Computed values

At the rev-vdW-DF2 level, pseudomorphic Pt on Zr(0001) (remark: the same calculation in r2SCAN+rVV10 missed its lab check on wetting; the program warned about an electronic state) shows a binding energy per atom of the first monolayer against free atoms (positive if bound) of 7.04 eV.
At the r²SCAN+rVV10 level, coherently strained Pd on Nb(110) (remark: this method missed its lab check on wetting) shows a binding energy per atom of the first monolayer against free atoms (positive if bound) of 5.36 eV and an energy per atom to bury the first monolayer under the substrate's top layer of 0.76 eV.
According to r²SCAN+rVV10, pseudomorphic Co on Al(110) (remark: this method missed its lab check on wetting; includes a change of the substrate itself; a form with a torn or sheared substrate is lower) has a binding energy per atom of the first monolayer against free atoms (positive if bound) of 4.55 eV and an energy per atom to bury the first monolayer under the substrate's top layer of -0.84 eV.